{"compound": "α-cristobalite SiO2(101) with a single-silanol density of 4.9 nm⁻²", "system": "band of the bend of CH bonded to two C and Hf (mixed with the C-C stretch of CH bonded to two C and Hf; the 2nd highest in wavenumber of 5 such; 4 modes per cell) at the reacting site after the step O-H* + Hf(MeCp)2Me(OMe) → O-Hf(MeCp)2(OMe)* + CH4, A_cell = 1.6 nm²", "method": "r2SCAN+rVV10", "remark": "not checked against measurements; the product may have lower forms", "IR intensity per cell from the dynamic dipole normal to the surface [km/mol]": 56}